Calculated properties

Zn4P6N12S (I-43m, #217) | DFT (LDA) (remark: doubtful: it includes the strain energy of another functional's geometry) | formation energy: -0.9 eV/atom
ThPb (I41/amd) | DFT-HSE06 (remark: doubtful: it includes the strain energy of another functional's geometry) | formation energy: -0.4 eV/atom
In2AgNi (P21/m, #11) | DFT-HSE06 | formation energy: 0.0 eV/atom
Ti2Zr2O (P4/mmm) | DFT-r2SCAN | formation energy: -1.2 eV/atom
Ca2CeAgS4 (P2/m) | DFT-PBEsol | formation energy: -1.7 eV/atom
In2YKCl6 (R3, #146), R3 ordered phase, 70% dissimilar pairs | DFT-HSE06 (remark: doubtful: it relaxed to a cell whose proportions differ from the given one's by over 8%) | formation energy: -1.8 eV/atom
CuZn2Ge (P63/mmc) | DFT-PBEsol | formation energy: 0.1 eV/atom
GaAlMg5Ca (C2/c, #15) | optB86b-vdW (remark: doubtful: it includes the strain energy of another functional's geometry) | formation energy: -0.1 eV/atom
Cu5Hg (P4/mmm, #123) | DFT-r2SCAN | formation energy: 0.1 eV/atom
CdZnAg2Pd4 (P4/mmm, #123) | DFT-HSE06 | formation energy: -0.4 eV/atom
Tl3Fe (P42/mnm, #136) | PET-OMat-S (machine-learned potential) | formation energy: 0.3 eV/atom
CdI2, sheet | r²SCAN+D3(BJ) | formation energy: -0.9 eV/atom
C12H4I4Se2S4 (P-1, #2) | vdW-DF2 | formation energy: 0.1 eV/atom
Cu4ZrSnO6 (Cm) | MACE-MPA-0 (machine-learned potential) | formation energy: -1.3 eV/atom
Mg7PbS6Se2 (P3m1, #156) | PBEsol+D3(BJ) (remark: doubtful: it includes the strain energy of another functional's geometry) | formation energy: -1.2 eV/atom
Bi2SnCaO8 (Cmmm, #65) | vdW-DF-cx | formation energy: -1.4 eV/atom
Ga2NbTi2 (P4/mbm, #127) | LAK (remark: doubtful: it includes the strain energy of another functional's geometry) | formation energy: -0.4 eV/atom
carbon disulfide (CS2) (P42/mnm, #136) | r²SCAN+D4 | formation energy: 0.2 eV/atom
Al5CuAgIr (P3m1, #156) | DFT-HSE06 (remark: doubtful: it includes the strain energy of another functional's geometry) | formation energy: -0.4 eV/atom
NiTi6As2 (P-62m, #189) | DFT-r2SCAN (remark: doubtful: it includes the strain energy of another functional's geometry) | formation energy: -0.7 eV/atom
Sn3AsO4F3 (R3) | DFT-HSE06 | formation energy: -1.7 eV/atom
AuAlGeSe4 (I-4) | DFT (LDA) | formation energy: -0.4 eV/atom
In3GaAs2Sb2 (Pm, #6) | r²SCAN+rVV10 | formation energy: -0.2 eV/atom
Sn2ZrHf2Se10 (P-3m1, #164) | DFT-r2SCAN (remark: doubtful: it includes the strain energy of another functional's geometry) | formation energy: -1.1 eV/atom
C2H3CuClN (P21/m, #11) | HSE06+D3(BJ) (remark: doubtful: it includes the strain energy of another functional's geometry) | formation energy: -0.1 eV/atom
HfZnMn (I4mm) | PET-OMat-S (machine-learned potential) | formation energy: -0.1 eV/atom
V2NbSb (Ama2, #40) | DFT-r2SCAN | formation energy: -0.3 eV/atom
VCu3 (P63/mmc) | revTPSS (remark: doubtful: it includes the strain energy of another functional's geometry) | formation energy: 0.2 eV/atom
SnNiRhSc (F-43m, #216) | DFT-PBEsol | formation energy: -0.7 eV/atom
CuEuAs (I41md, #109) | DFT-HSE06 (remark: doubtful: it includes the strain energy of another functional's geometry) | formation energy: -0.9 eV/atom
Pt4Na2SeS5 (Cm, #8) | DFT-r2SCAN | formation energy: -0.7 eV/atom
CaMgZn2Se4 (Imm2) | MACE-MPA-0 (machine-learned potential) | formation energy: -1.0 eV/atom